First-principles data

Task: estimate the RPBE on rescaled r²SCAN geometries result for a free-standing 1.01 nm thick (110) film of triniobium aluminide (Nb3Al) (Pm-3n) (11 atomic layers, both faces Nb-terminated and cut 0.92 Å above the next Al layer) (remark: functionals differ widely on its moments).
Answer: density of states at the Fermi level 1.57 states/(eV atom)

Q: What does PBEsol give for randomly placed interstitial O atoms in Ni2Al3 (P-3m1) (12.0 per 100 lattice sites, begun near sites of Ni, with those atoms pushed between the sites instead) (remark: not fully relaxed)?
A: The density of states at the Fermi level is 0.32 states/(eV atom).

Q: What does PBEsol give for randomly placed interstitial N atoms in Mo3Si (Pm-3n) (6.2 per 100 lattice sites)?
A: The density of states at the Fermi level is 0.51 states/(eV atom).

Task: estimate the r²SCAN on PBEsol geometries result for amorphous Ta48C12N40 (a-Ta48C12N40) (melt-quenched) (remark: some light atoms bonded to each other; a learned potential made the glass).
Answer: density of states at the Fermi level 0.29 states/(eV atom)

Task: estimate the PBEsol result for randomly placed Pt atoms on Co sites in CoSi2 (Fm-3m) (12.1 per 100 lattice sites, or 36% of the Co sites).
Answer: density of states at the Fermi level 0.27 states/(eV atom)

Q: What does PBEsol on rescaled r²SCAN geometries give for a free-standing 0.46 nm thick (111) film of aluminium (Al) (Fm-3m) (2 atomic layers)?
A: The density of states at the Fermi level is 0.600 states/(eV atom).

Q: What does LDA on PBEsol geometries give for randomly placed Pd atoms on Cu sites in copper (Cu) (Fm-3m) (5.8 per 100 lattice sites)?
A: The density of states at the Fermi level is 0.29 states/(eV atom).

Task: estimate the r²SCAN result for a free-standing 1.3 nm thick (110) film of scandium trialuminide (Al3Sc) (Pm-3m) (9 atomic layers, both faces Al-terminated, with 4.2 N atoms/nm² adsorbed in an ordered layer on the top face).
Answer: density of states at the Fermi level (per atom of the conductor) 0.369 states/(eV atom)